## InAg (10-10) (space group P6/mmm), thickness t = 13.1 Å
DFT (r2SCAN) results
E_vac − EF: 4.10 eV

## Nb₂TiAs (100) (space group I-4), thickness t = 10.2 Å
hybrid DFT (HSE06) results
E_vac − EF: 3.76 eV